Calculated properties

With PBEsol ΔSCF on HSE06+D3(BJ) geometries, we obtain for an S atom (bonded to 3 W at 2.37 to 2.38 Å; 3.2 Å from the defect's centre; 1.4 Å into the monolayer WS2 from the other interface) at an S vacancy (charge -1; spin moment 1 μB; 1.5 Å into the monolayer WS2 from the interface) in a stack of a-HfO₂-coated WS₂ monolayer (remark: atoms' shifts narrowly missed their lab check; one small model of the interface) an initial-state part of the S 2p shift (relative to the mean line inside the monolayer WS2 without the defect) of -0.62 eV and a final-state (screening) part of the S 2p shift (relative to the mean line inside the monolayer WS2 without the defect) of 0.07 eV.